B3LYP-D4/C-PCM gives the fourth intermediate in the aqueous cleavage of the Si-N bond of Si(NH2)2F-NHSiH3 (a cluster model of silicon nitride) by HF (2 further explicit waters, etchant at 1 mol/L, associative path; at this point: adduct) a r(Si–N_leaving) of 1.989 Å, a Si–O bond distance (new bond) of 1.729 Å and an angle θ between the newly formed bond and the bond to the leaving group (LG) of 92 degrees.
B3LYP-D4/C-PCM gives the third transition state in the aqueous cleavage of the Si-N bond of SiF3-N(SiH3)2 (a cluster model of silicon nitride) by F⁻ with NH4⁺ (3 further explicit waters, etchant at 1 mol/L, its parts already together, associative path; at this point: H transfer) a r(Si–N_leaving) of 1.888 Å and a magnitude of the imaginary frequency ν‡ of 1072 cm⁻¹.
B3LYP-D4/C-PCM gives the third intermediate in the aqueous cleavage of the Si-N bond of Si(NH2)(OH)2-NHSiH3 (a cluster model of silicon nitride) by HF (3 further explicit waters, etchant at 1 mol/L, associative path; at this point: adduct) a r(Si–N_leaving) of 2.041 Å, a Si–F bond distance (new bond) of 1.650 Å and an angle θ between the newly formed bond and the bond to the leaving group (LG) of 85 degrees.
B3LYP-D4/C-PCM gives the sixth intermediate in the aqueous cleavage of the Si-N bond of Si(OSiH3)(NH2)2-NHSiH3 (a cluster model of silicon oxynitride) by water (helped by H3PO4) (3 further explicit waters, etchant at 1 mol/L, associative path; at this point: adduct) a r(Si–N_leaving) of 1.839 Å.
B3LYP-D4/C-PCM gives transition state 1 of the SiF3-NHSiH3 + HF2⁻ reaction in water (Si-N cleavage, silicon nitride cluster model) (no further explicit waters, etchant at 1 mol/L, associative path; at this point: Si-F forms) a r(Si–N_leaving) of 1.662 Å, a magnitude of the imaginary frequency ν‡ of 41 cm⁻¹, a length of the forming Si–F bond of 3.011 Å and an angle θ between the incipient bond and the bond to the leaving group (LG) of 64 degrees.
B3LYP-D4/C-PCM predicts that the fourth transition state in the aqueous cleavage of the Si-N bond of Si(NH2)(OH)2-NH2 (a cluster model of silicon nitride) by HF with H3O⁺ (3 further explicit waters, etchant at 1 mol/L, its parts already together, associative path; at this point: Si-O breaks) has a r(Si–N_leaving) of 1.927 Å and a magnitude of the imaginary frequency ν‡ of 79 cm⁻¹.
B3LYP-D4/C-PCM gives the first intermediate (INT1) of H3PO4-promoted hydrolytic Si–N scission in the SiN_x model cluster Si(NHSiH3)2F-NHSiH3 in water (3 further explicit waters, etchant at 1 mol/L, associative path; at this point: adduct) a r(Si–N_leaving) of 1.762 Å, a Si–O bond distance (new bond) of 1.908 Å and an angle θ between the newly formed bond and the bond to the leaving group (LG) of 87 degrees.
B3LYP-D4/C-PCM predicts that the first transition state in the aqueous cleavage of the Si-N bond of Si(OH)3-NH2 (a cluster model of silicon nitride) by NH2OH (by its O) (3 further explicit waters, etchant at 1 mol/L, associative path; at this point: Si-O forms) has a r(Si–N_leaving) of 1.903 Å, a magnitude of the imaginary frequency ν‡ of 147 cm⁻¹, a length of the forming Si–O bond of 2.354 Å and an angle θ between the incipient bond and the bond to the leaving group (LG) of 172 degrees.
B3LYP-D4/C-PCM predicts that the third intermediate in the aqueous cleavage of the Si-N bond of Si(NH2)2F-N(SiH3)2 (a cluster model of silicon nitride) by water (3 further explicit waters, in pure water, associative path; at this point: adduct) has a r(Si–N_leaving) of 1.741 Å, a Si–O bond distance (new bond) of 1.635 Å and an angle θ between the newly formed bond and the bond to the leaving group (LG) of 118 degrees.
B3LYP-D4/C-PCM predicts that the 2nd TS for Si-N cleavage with OH⁻(aq) as the etching species and the Si(CH3)3-NHSiH3 cluster standing in for SiCN (3 further explicit waters, etchant at 1 mol/L, associative path; at this point: Si-N breaks and H transfer) has a r(Si–N_leaving) of 2.130 Å and a magnitude of the imaginary frequency ν‡ of 1086 cm⁻¹.
ωB97X-D3(BJ) gives the transition state of the gas-phase reaction HN(CH3)2 + Si(OH)3(Si(OH)3) → SiH(OH)3 + Si(OH)3(N(CH3)2) (singlet path, step 2 of 2; second reactant: a molecular model of an oxygen vacancy, which is an Si-Si bond; surface modeled: silica) a Si–N distance (bond formed in the reaction) of 1.81 Å and a MBO(Si–N) for the bond formed during the reaction of 0.86.
B3LYP-D4/C-PCM gives the second intermediate in the aqueous cleavage of the Si-N bond of Si(OH)3-NHSiH3 (a cluster model of silicon nitride) by F⁻ (1 further explicit water, etchant at 1 mol/L, associative path; at this point: adduct) a r(Si–N_leaving) of 2.002 Å, a Si–F bond distance (new bond) of 1.718 Å and an angle θ between the newly formed bond and the bond to the leaving group (LG) of 176 degrees.